Q: What does HSE06//r2SCAN+rVV10 give for GaN(10-10) terminated by one NH2 per top Ga and one H per top N (0.99 nm^2 surface supercell)?
A: The highest occupied level of the slab's upper half (relative to vacuum) is -5.94 eV and the lowest unoccupied level of the slab's upper half (relative to vacuum) is -2.14 eV.

Q: What does PBEsol on HSE06 geometries give for F on O's site next to Li on Ga's site in β-Ga2O3 (C2/m) (charge +2, spin 3/2, on the Ga site with 4 O at a mean 1.84 Å and the O site with 4 Ga at a mean 2.01 Å, about Cs symmetry, nucleus: O with 1 Li at 1.88 Å and 2 Ga at 2.02 Å, with the most spin) (remark: the ground state is unsure)?
A: The isotropic ¹⁷O hyperfine coupling a is -8.50 MHz, the axial ¹⁷O hyperfine coupling b (A∥ = a + 2b) is -33.4 MHz, the quadrupole coupling eQVzz/h of ¹⁷O is -9.82 MHz and the net spin on the atom (in its Voronoi cell) is 0.726 electrons.

Task: estimate the DFT-r2SCAN result for cubic NbN (Fm-3m) (under uniaxial tension along [211], all other stress components relaxed) (remark: in r2SCAN the structure is unstable, or nearly so, even before it's strained).
Answer: transverse strain (perpendicular to the load and to [01-1], at 1% tensile strain) -0.5 %, transverse strain (perpendicular to the load and to [01-1], at 2.5% tensile strain) -1.1 %, transverse strain (perpendicular to the load and to [01-1], at 5% tensile strain) -2.2 %, transverse strain (perpendicular to the load and to [01-1], at 7.5% tensile strain) -3.3 %, transverse strain (perpendicular to the load and to [01-1], at 10% tensile strain) -4.7 % and transverse strain (perpendicular to the load and to [01-1], at 12.5% tensile strain) -6.0 %

Q: What does ωB97M-V/SMD//B3LYP-D4 with 12 explicit outer waters give for the aqueous equilibrium [MoO3(HPO4)]²⁻ + H3PO4 + H2O ⇌ [MoO2(HPO4)(H2PO4)(OH)(H2O)]²⁻ (ligand, in any protonation state: phosphate) (remark: not checked against measurements, and ωB97M-V/SMD's mean absolute error on binding constants is 2.5 log units)?
A: The log10 of the equilibrium constant at 25 °C is 2.0 and the standard Gibbs energy of reaction at 25 °C is -11.2 kJ/mol.